When Co4Ni(010) (space group Immm) (film 3.5 angstroms in thickness) is calculated with HSE06 hybrid DFT (remark: doubtful: the cells may be in different spin or electronic states, so their differences needn't come from the stated change), the magnetic moment is 1.81 μ_B/atom. We ran optB88-vdW on FeCo8Ni3 (space group P-31m) and found that its magnetic moment is 1.44 μ_B/atom. When the (100) surface of Fr2MoOCl5 (space group I4mm) (14.5 Å film) is calculated with r2SCAN+D3(BJ)-ATM, the magnetic moment is 0.11 μ_B/atom. We ran DFT (PBEsol) on TaFeGe(10-10) (space group P-62m) (film 10.7 angstroms in thickness) and found that its magnetic moment is 0.27 μ_B/atom. We ran DFT (PBEsol) on the (11-20) surface of CoRhF6 (space group R-3) (12.4 Å film) and found that its magnetic moment is 0.50 μ_B/atom. We ran HSE06 hybrid DFT on Cr3Al4 (space group I4/mmm) and found that its magnetic moment is 0.28 μ_B/atom. When Cr3Si4(110) (space group I4/mmm) (film 4.3 angstroms in thickness) is calculated with r2SCAN+rVV10, the magnetic moment is 0.27 μ_B/atom. When the (0001) surface of RhNi3 (space group P63/mmc) (4.1 Å film) is calculated with DFT (PBEsol), the magnetic moment is 0.81 μ_B/atom. When MnFe2Co8Ni (space group Cmm2) is calculated with HSE06 hybrid DFT, the magnetic moment is 2.09 μ_B/atom. When Sc3RhCo2 (space group P4/mmm) is calculated with DFT (PBEsol), the magnetic moment is 0.06 μ_B/atom. We ran HSE06 hybrid DFT on RbGeVCl6 (space group P312) and found that its magnetic moment is 0.22 μ_B/atom. We ran SCAN+rVV10 on Nb2MoCo(110) (space group P4/mmm) (film 8.9 angstroms in thickness) and found that its magnetic moment is 0.28 μ_B/atom. When a slab model of the (0001) surface of RhPd (thickness ≈ 9 Å, indexed as {0001} in the underlying hexagonal cell, Ni substituted for the outermost Pd) is calculated with PBEsol+SOC, the magnetic moment is 0.42 μ_B/atom. When a slab model of the (0001) surface of Fe (~8 Å thick, outermost Fe replaced by In) is calculated with HSE06 hybrid DFT, the magnetic moment is 1.37 μ_B/atom. When Ru3CoNi2(010) (space group Cm) (film 3.9 angstroms in thickness) is calculated with BEEF-vdW, the magnetic moment is 0.48 μ_B/atom. We ran r2SCAN meta-GGA on Sr2ZnReO6 (space group I4/m) and found that its magnetic moment is 0.10 μ_B/atom.